Computed values

* boron arsenide (BAs) (No. 216), in tension along [221], other stresses relaxed: r2SCAN meta-GGA deformation energy ΔE at 15% strain in tension 228.0 meV/atom, deformation energy ΔE at 17.5% strain in tension 288.4 meV/atom, deformation energy ΔE at 20% strain in tension 344.1 meV/atom